Compound, Method, Remark, Result
Hf adatom on free-standing monolayer 2H-WS₂, rev-vdW-DF2, the same atoms are lower as another defect; not checked against measurements, formation energy when neutral (from hcp Hf) 4.43 eV
2% biaxially tensile-strained free-standing ML 2H-WSe₂ containing one Nb_W defect, HSE06 hybrid DFT, not checked against measurements, formation energy when neutral (from bcc Nb and bcc W) -1.04 eV
vanadium on Mo's site beside a vacancy of S in free-standing monolayer 2H-MoS2, r2SCAN+rVV10, not checked against measurements, "formation energy when neutral (from bcc V, bcc Mo and α-S) 2.86 eV"
adjacent O_B + H_ads pair in freestanding 1L h-BN, HSE06 hybrid DFT, the same atoms are lower as another defect; depends on the cell's size; not checked against measurements, "formation energy when neutral (from O2 gas, H2 gas and α-B) 5.46 eV"